First-principles data

Crystal & Space group & experimental value & Theory & Remark & Result \\
\hline
α-CrSr$_{2}$O$_{4}$ & I4/mmm, tetragonal & - & r²SCAN+U & - & calculated rate of change of the minimum vertical gap with the natural logarithm of volume 1.07 eV; volume scaling exponent of the magnetic moment 0.51; bulk modulus of elasticity 134 GPa \\
monoclinic Al$_{2}$InBiS$_{6}$ & C2/c, monoclinic & - & r²SCAN & - & calculated rate of change of the minimum vertical gap with the natural logarithm of volume -1.77 eV; bulk modulus of elasticity 67.4 GPa \\
hexagonal Ta$_{2}$SrBa$_{3}$O$_{9}$ & P6$_{3}$/mmc, hexagonal & - & r²SCAN & - & calculated rate of change of the minimum vertical gap with the natural logarithm of volume 0.17 eV; bulk modulus of elasticity 90.9 GPa \\
orthorhombic VCdCuO$_{4}$ & Cmcm, orthorhombic & - & r²SCAN & - & calculated rate of change of the minimum vertical gap with the natural logarithm of volume 1.08 eV; bulk modulus of elasticity 109 GPa \\
orthorhombic Cu$_{2}$Ba$_{2}$O$_{5}$ & Pna2$_{1}$, orthorhombic & - & r²SCAN & - & calculated rate of change of the minimum vertical gap with the natural logarithm of volume -1.30 eV; bulk modulus of elasticity 37.4 GPa \\
beta-TeO$_{2}$ & Pbca, orthorhombic & bulk modulus 51.3 GPa (orthorhombic) & r²SCAN+rVV10 & - & calculated rate of change of the minimum vertical gap with the natural logarithm of volume 5.46 eV; bulk modulus of elasticity 28.6 GPa \\
monoclinic BiAgSrS$_{3}$ & P2$_{1}$/m, monoclinic & - & r²SCAN+rVV10 & - & calculated rate of change of the minimum vertical gap with the natural logarithm of volume -2.76 eV; bulk modulus of elasticity 50.9 GPa \\
monoclinic Al$_{4}$Mn$_{13}$Sb$_{2}$Si$_{2}$O$_{28}$ & C2/m, monoclinic & - & r²SCAN+U & - & calculated rate of change of the minimum vertical gap with the natural logarithm of volume -0.61 eV; volume scaling exponent of the magnetic moment 0.10; bulk modulus of elasticity 140 GPa \\
monoclinic MoV$_{2}$O$_{8}$ & Cm, monoclinic & - & r²SCAN+rVV10 & - & calculated rate of change of the minimum vertical gap with the natural logarithm of volume 2.73 eV; bulk modulus of elasticity 62.7 GPa \\
orthorhombic RuSm$_{3}$O$_{7}$ & Amm2, orthorhombic & - & r²SCAN & 4f levels left out; 4f moments left out & calculated rate of change of the minimum vertical gap with the natural logarithm of volume -0.14 eV; volume scaling exponent of the magnetic moment 0.06; bulk modulus of elasticity 110 GPa \\
hexagonal Ga$_{4}$Se$_{3}$S & P6$_{3}$mc, hexagonal & - & r²SCAN+rVV10 & - & calculated rate of change of the minimum vertical gap with the natural logarithm of volume 1.10 eV; bulk modulus of elasticity 27.4 GPa \\
Rb2PtAs2 & Cmcm & - & r²SCAN+rVV10 & - & calculated rate of change of the minimum vertical gap with the natural logarithm of volume 1.62 eV; bulk modulus of elasticity 23.9 GPa \\
rhombohedral Bi$_{2}$GeS$_{4}$ & R$\bar{3}$m, rhombohedral & - & r²SCAN+rVV10 & - & calculated rate of change of the minimum vertical gap with the natural logarithm of volume 4.88 eV; bulk modulus of elasticity 35.6 GPa \\
monoclinic CdAg$_{4}$Si$_{2}$S$_{7}$ & Cc, monoclinic & - & r²SCAN & - & calculated rate of change of the minimum vertical gap with the natural logarithm of volume -2.91 eV; bulk modulus of elasticity 50.8 GPa \\
orthorhombic I & - & bulk modulus 7.7 GPa (298 K) & r²SCAN+rVV10 & - & calculated rate of change of the minimum vertical gap with the natural logarithm of volume -0.55 eV; bulk modulus of elasticity 12.6 GPa \\
orthorhombic InCdBr$_{3}$ & Pnma, orthorhombic & - & r²SCAN+rVV10 & - & calculated rate of change of the minimum vertical gap with the natural logarithm of volume 3.02 eV; bulk modulus of elasticity 21.2 GPa \\
C-type AlP$_{3}$O$_{9}$ & Cc, monoclinic & - & r²SCAN & - & calculated rate of change of the minimum vertical gap with the natural logarithm of volume -3.22 eV; bulk modulus of elasticity 68.8 GPa \\
monoclinic CsFeBP$_{2}$O$_{9}$H & P2$_{1}$/c, monoclinic & - & r²SCAN+U & - & calculated rate of change of the minimum vertical gap with the natural logarithm of volume -1.96 eV; volume scaling exponent of the magnetic moment 0.00; bulk modulus of elasticity 35.5 GPa \\
Bi7Nb3O18 & P1 & - & r²SCAN & - & calculated rate of change of the minimum vertical gap with the natural logarithm of volume 2.71 eV; bulk modulus of elasticity 65.6 GPa \\
orthorhombic ZrInCuS$_{3}$ & Cmcm, orthorhombic & - & r²SCAN & - & calculated rate of change of the minimum vertical gap with the natural logarithm of volume 5.85 eV; bulk modulus of elasticity 39.4 GPa \\
SrVN2 & P21/c & - & r²SCAN & - & calculated rate of change of the minimum vertical gap with the natural logarithm of volume 1.69 eV; bulk modulus of elasticity 92.2 GPa \\
orthorhombic ZnLaCsTe$_{3}$ & Cmcm, orthorhombic & - & r²SCAN+rVV10 & - & calculated rate of change of the minimum vertical gap with the natural logarithm of volume 0.44 eV; bulk modulus of elasticity 19.0 GPa \\
monoclinic W$_{2}$ZnO$_{6}$ & Cc, monoclinic & - & r²SCAN+U & - & calculated rate of change of the minimum vertical gap with the natural logarithm of volume 4.39 eV; volume scaling exponent of the magnetic moment 0.39; bulk modulus of elasticity 179 GPa \\
triclinic MnLaGeO$_{5}$ & P$\bar{1}$, triclinic & - & r²SCAN+U & - & calculated rate of change of the minimum vertical gap with the natural logarithm of volume 0.10 eV; volume scaling exponent of the magnetic moment 0.21; bulk modulus of elasticity 122 GPa \\
rhodonite (MnSiO3) & P-1 & MnSiO3 (clinopyroxene P21/c): bulk modulus 102 GPa & r²SCAN+U & - & calculated rate of change of the minimum vertical gap with the natural logarithm of volume -0.20 eV; volume scaling exponent of the magnetic moment 0.05; bulk modulus of elasticity 101 GPa \\
triclinic W$_{2}$Ag$_{2}$O$_{7}$ & P$\bar{1}$, triclinic & - & r²SCAN & - & calculated rate of change of the minimum vertical gap with the natural logarithm of volume 1.34 eV; bulk modulus of elasticity 55.7 GPa \\
monoclinic Ti$_{2}$NiO$_{5}$ & C2/c, monoclinic & - & r²SCAN+U & - & calculated rate of change of the minimum vertical gap with the natural logarithm of volume 1.28 eV; volume scaling exponent of the magnetic moment 0.05; bulk modulus of elasticity 192 GPa \\
In2(SO4)3·5H2O & P-1 & - & r²SCAN+rVV10 & - & calculated rate of change of the minimum vertical gap with the natural logarithm of volume -3.38 eV; bulk modulus of elasticity 32.6 GPa \\
triclinic C$_{9}$H$_{12}$N$_{2}$O$_{3}$ & P$\bar{1}$, triclinic & - & r²SCAN+rVV10 & - & calculated rate of change of the minimum vertical gap with the natural logarithm of volume 0.00 eV; bulk modulus of elasticity 14.3 GPa \\
monoclinic Ca$_{3}$Ba$_{2}$Sb$_{4}$ & P2$_{1}$/c, monoclinic & - & r²SCAN+rVV10 & - & calculated rate of change of the minimum vertical gap with the natural logarithm of volume 2.67 eV; bulk modulus of elasticity 35.9 GPa \\
rhombohedral LaAl$_{3}$B$_{4}$O$_{12}$ & R32, rhombohedral & - & r²SCAN & - & calculated rate of change of the minimum vertical gap with the natural logarithm of volume -5.75 eV; bulk modulus of elasticity 186 GPa \\
tetragonal MnZnSi$_{4}$O$_{10}$ & P4/ncc, tetragonal & - & r²SCAN+U & - & calculated rate of change of the minimum vertical gap with the natural logarithm of volume 1.69 eV; volume scaling exponent of the magnetic moment 0.01; bulk modulus of elasticity 114 GPa \\